Relaxed structures from a DFT study of ZrCl4 adsorbed on bare Re(0001)

They can include metastable forms and reference structures, such as a clean host or a free molecule. Learned potentials proposed many of the starting structures, and made any amorphous part.

A slab (Cl4Re64Zr), relaxed in r2SCAN+rVV10 with the first 32 atoms held:
69
Lattice="11.0061 0 0 -5.503 9.5315 0 0 0 28" pbc="T T F"
Re 0 1.589 5
Re 2.752 1.589 5
Re 5.503 1.589 5
Re 8.255 1.589 5
Re -1.376 3.971 5
Re 1.376 3.971 5
Re 4.127 3.971 5
Re 6.879 3.971 5
Re -2.752 6.354 5
Re 0 6.354 5
Re 2.752 6.354 5
Re 5.503 6.354 5
Re -4.127 8.737 5
Re -1.376 8.737 5
Re 1.376 8.737 5
Re 4.127 8.737 5
Re 1.376 0.794 7.226
Re 4.127 0.794 7.226
Re 6.879 0.794 7.226
Re 9.63 0.794 7.226
Re 0 3.177 7.226
Re 2.752 3.177 7.226
Re 5.503 3.177 7.226
Re 8.255 3.177 7.226
Re -1.376 5.56 7.226
Re 1.376 5.56 7.226
Re 4.127 5.56 7.226
Re 6.879 5.56 7.226
Re -2.752 7.943 7.226
Re 0 7.943 7.226
Re 2.752 7.943 7.226
Re 5.503 7.943 7.226
Re -0.005 1.587 9.519
Re 2.748 1.587 9.502
Re 5.505 1.602 9.525
Re 8.253 1.589 9.524
Re -1.386 3.97 9.508
Re 1.37 3.997 9.532
Re 4.125 3.972 9.549
Re 6.867 3.963 9.525
Re 2.726 6.346 9.532
Re -2.751 6.356 9.503
Re 0.002 6.353 9.534
Re 5.502 6.358 9.502
Re -4.134 8.741 9.524
Re -1.377 8.735 9.503
Re 1.372 8.746 9.508
Re 4.126 8.742 9.519
Re 1.371 0.782 11.606
Re 4.137 0.779 11.561
Re 6.88 0.793 11.599
Re 9.626 0.797 11.607
Re 2.701 3.123 11.632
Re -0.037 3.176 11.57
Re 8.256 3.176 11.599
Re -1.386 5.566 11.591
Re 4.148 5.63 11.632
Re 6.896 5.559 11.561
Re -2.74 7.936 11.612
Re -0.011 7.949 11.59
Re 2.734 7.975 11.57
Re 5.51 7.953 11.606
Re 5.516 3.169 11.706
Re 1.348 5.575 11.717
Zr 3.37 4.407 13.905
Cl 2.119 2.176 13.994
Cl 4.677 6.606 13.993
Cl 5.51 3.172 14.306
Cl 1.239 5.639 14.309

A slab (Cl4Re64Zr), relaxed in r2SCAN+rVV10 with the first 32 atoms held:
69
Lattice="11.0061 0 0 -5.503 9.5315 0 0 0 28" pbc="T T F"
Re 0 1.589 5
Re 2.752 1.589 5
Re 5.503 1.589 5
Re 8.255 1.589 5
Re -1.376 3.971 5
Re 1.376 3.971 5
Re 4.127 3.971 5
Re 6.879 3.971 5
Re -2.752 6.354 5
Re 0 6.354 5
Re 2.752 6.354 5
Re 5.503 6.354 5
Re -4.127 8.737 5
Re -1.376 8.737 5
Re 1.376 8.737 5
Re 4.127 8.737 5
Re 1.376 0.794 7.226
Re 4.127 0.794 7.226
Re 6.879 0.794 7.226
Re 9.63 0.794 7.226
Re 0 3.177 7.226
Re 2.752 3.177 7.226
Re 5.503 3.177 7.226
Re 8.255 3.177 7.226
Re -1.376 5.56 7.226
Re 1.376 5.56 7.226
Re 4.127 5.56 7.226
Re 6.879 5.56 7.226
Re -2.752 7.943 7.226
Re 0 7.943 7.226
Re 2.752 7.943 7.226
Re 5.503 7.943 7.226
Re 0.003 1.58 9.526
Re 2.744 1.59 9.548
Re 5.499 1.615 9.533
Re 8.255 1.589 9.511
Re -1.384 3.971 9.501
Re 1.371 3.975 9.504
Re 4.143 3.964 9.534
Re 6.869 3.97 9.534
Re -2.758 6.352 9.504
Re 0 6.358 9.519
Re 2.749 6.361 9.518
Re 5.501 6.362 9.512
Re -1.382 8.735 9.504
Re 1.37 8.739 9.519
Re 4.121 8.738 9.521
Re -4.138 8.75 9.524
Re 4.175 0.74 11.629
Re 6.913 0.794 11.574
Re 9.627 0.795 11.599
Re -0.023 3.179 11.564
Re 2.721 3.249 11.635
Re 8.259 3.183 11.595
Re -1.391 5.551 11.603
Re 1.367 5.578 11.598
Re 4.145 5.593 11.577
Re 6.886 5.567 11.596
Re -2.768 7.925 11.569
Re -0.001 7.934 11.603
Re 2.757 7.948 11.601
Re 5.499 7.941 11.601
Re 1.361 0.785 11.701
Re 5.524 3.192 11.709
Zr 3.514 2.023 13.905
Cl 2.2 4.208 14.006
Cl -0.746 9.319 13.991
Cl 1.375 0.783 14.303
Cl 5.648 3.249 14.305

A slab (Cl4Re64Zr), relaxed in r2SCAN+rVV10 with the first 32 atoms held:
69
Lattice="11.0061 0 0 -5.503 9.5315 0 0 0 28" pbc="T T F"
Re 0 1.589 5
Re 2.752 1.589 5
Re 5.503 1.589 5
Re 8.255 1.589 5
Re -1.376 3.971 5
Re 1.376 3.971 5
Re 4.127 3.971 5
Re 6.879 3.971 5
Re -2.752 6.354 5
Re 0 6.354 5
Re 2.752 6.354 5
Re 5.503 6.354 5
Re -4.127 8.737 5
Re -1.376 8.737 5
Re 1.376 8.737 5
Re 4.127 8.737 5
Re 1.376 0.794 7.226
Re 4.127 0.794 7.226
Re 6.879 0.794 7.226
Re 9.63 0.794 7.226
Re 0 3.177 7.226
Re 2.752 3.177 7.226
Re 5.503 3.177 7.226
Re 8.255 3.177 7.226
Re -1.376 5.56 7.226
Re 1.376 5.56 7.226
Re 4.127 5.56 7.226
Re 6.879 5.56 7.226
Re -2.752 7.943 7.226
Re 0 7.943 7.226
Re 2.752 7.943 7.226
Re 5.503 7.943 7.226
Re 0.002 1.586 9.508
Re 2.738 1.595 9.544
Re 5.517 1.597 9.494
Re 8.256 1.59 9.512
Re -1.38 3.975 9.5
Re 1.38 3.974 9.529
Re 4.108 3.965 9.535
Re 6.877 3.973 9.508
Re 0.004 6.346 9.511
Re -2.753 6.364 9.533
Re 2.752 6.356 9.521
Re 5.497 6.351 9.511
Re -4.121 8.735 9.531
Re -1.393 8.722 9.521
Re 1.371 8.732 9.516
Re 4.119 8.732 9.515
Re 1.302 0.787 11.631
Re 4.185 0.801 11.577
Re 6.872 0.795 11.605
Re 9.605 0.795 11.58
Re -0.009 3.189 11.575
Re 5.509 3.164 11.602
Re 8.255 3.184 11.605
Re 6.88 5.539 11.592
Re -1.375 5.552 11.595
Re 1.369 5.57 11.592
Re 4.137 5.561 11.601
Re 0.009 7.949 11.593
Re 2.748 7.937 11.607
Re 5.49 7.919 11.586
Re 2.76 3.181 11.704
Re -2.744 7.937 11.704
Zr 3.221 0.726 14.053
Cl 0.686 0.77 14.104
Cl 2.926 3.25 14.229
Cl -2.671 7.757 14.22
Cl 5.099 0.676 15.493

A slab (Cl4Re64Zr), relaxed in rev-vdW-DF2 with the first 32 atoms held:
69
Lattice="11.06 0 0 -5.53 9.5782 0 0 0 28.1372" pbc="T T F"
Re 0 1.597 5.024
Re 2.765 1.597 5.024
Re 5.53 1.597 5.024
Re 8.295 1.597 5.024
Re -1.383 3.99 5.024
Re 1.383 3.99 5.024
Re 4.147 3.99 5.024
Re 6.913 3.99 5.024
Re -2.766 6.385 5.024
Re 0 6.385 5.024
Re 2.766 6.385 5.024
Re 5.53 6.385 5.024
Re -4.147 8.78 5.024
Re -1.383 8.78 5.024
Re 1.383 8.78 5.024
Re 4.147 8.78 5.024
Re 1.383 0.798 7.261
Re 4.147 0.798 7.261
Re 6.913 0.798 7.261
Re 9.677 0.798 7.261
Re 0 3.193 7.261
Re 2.765 3.193 7.261
Re 5.53 3.193 7.261
Re 8.295 3.193 7.261
Re -1.383 5.587 7.261
Re 1.383 5.587 7.261
Re 4.147 5.587 7.261
Re 6.913 5.587 7.261
Re -2.766 7.982 7.261
Re 0 7.982 7.261
Re 2.765 7.982 7.261
Re 5.53 7.982 7.261
Re 2.763 1.593 9.544
Re -2.762 6.386 9.547
Re 5.532 6.389 9.545
Re -1.382 8.777 9.547
Re -0.004 1.594 9.561
Re 5.533 1.61 9.567
Re 8.294 1.596 9.567
Re -1.391 3.988 9.551
Re 1.379 4.015 9.574
Re 4.146 3.991 9.59
Re 6.901 3.981 9.567
Re 0.005 6.382 9.574
Re 2.742 6.376 9.573
Re -4.154 8.784 9.565
Re 1.381 8.788 9.551
Re 4.147 8.784 9.561
Re 4.159 0.779 11.618
Re -0.037 3.19 11.627
Re -1.391 5.593 11.646
Re 6.934 5.587 11.618
Re -0.009 7.986 11.646
Re 2.748 8.015 11.627
Re 1.38 0.783 11.659
Re 6.915 0.795 11.655
Re 9.674 0.8 11.663
Re 2.717 3.139 11.682
Re 8.299 3.191 11.655
Re 4.17 5.655 11.682
Re -2.751 7.973 11.667
Re 5.541 7.991 11.66
Re 5.544 3.184 11.756
Re 1.358 5.601 11.766
Zr 3.385 4.43 13.967
Cl 2.118 2.209 14.061
Cl 4.675 6.638 14.06
Cl 5.528 3.192 14.361
Cl 1.247 5.665 14.357

A slab (Cl4Re64Zr), relaxed in vdW-DF2 with the first 32 atoms held:
69
Lattice="11.3362 0 0 -5.6681 9.8175 0 0 0 28.84" pbc="T T F"
Re 0 1.637 5.15
Re 2.835 1.637 5.15
Re 5.668 1.637 5.15
Re 8.503 1.637 5.15
Re -1.417 4.09 5.15
Re 1.417 4.09 5.15
Re 4.251 4.09 5.15
Re 7.085 4.09 5.15
Re -2.835 6.545 5.15
Re 0 6.545 5.15
Re 2.835 6.545 5.15
Re 5.668 6.545 5.15
Re -4.251 8.999 5.15
Re -1.417 8.999 5.15
Re 1.417 8.999 5.15
Re 4.251 8.999 5.15
Re 1.417 0.818 7.443
Re 4.251 0.818 7.443
Re 7.085 0.818 7.443
Re 9.919 0.818 7.443
Re 0 3.272 7.443
Re 2.835 3.272 7.443
Re 5.668 3.272 7.443
Re 8.503 3.272 7.443
Re -1.417 5.727 7.443
Re 1.417 5.727 7.443
Re 4.251 5.727 7.443
Re 7.085 5.727 7.443
Re -2.835 8.181 7.443
Re 0 8.181 7.443
Re 2.835 8.181 7.443
Re 5.668 8.181 7.443
Re -0.007 1.636 9.797
Re 2.835 1.636 9.783
Re 8.501 1.637 9.811
Re 5.671 1.654 9.811
Re -1.425 4.089 9.791
Re 1.417 4.115 9.828
Re 7.071 4.079 9.811
Re -2.832 6.545 9.789
Re 0.008 6.54 9.816
Re 2.813 6.532 9.828
Re 5.668 6.544 9.784
Re -4.259 9.004 9.803
Re -1.416 8.997 9.788
Re 1.414 9.007 9.791
Re 4.248 9.005 9.797
Re 4.245 4.094 9.859
Re 1.413 0.8 11.93
Re 4.259 0.797 11.908
Re 7.085 0.814 11.945
Re -0.04 3.268 11.917
Re 8.506 3.274 11.945
Re -1.425 5.731 11.936
Re 7.107 5.73 11.908
Re -0.008 8.186 11.936
Re 2.818 8.218 11.917
Re 5.681 8.193 11.931
Re 9.916 0.819 11.954
Re 2.777 3.205 11.994
Re 5.69 3.26 12.045
Re 4.28 5.808 11.994
Re -2.821 8.173 11.956
Re 1.387 5.744 12.058
Zr 3.486 4.531 14.389
Cl 2.228 2.316 14.629
Cl 4.775 6.728 14.628
Cl 5.664 3.273 14.8
Cl 1.313 5.786 14.798
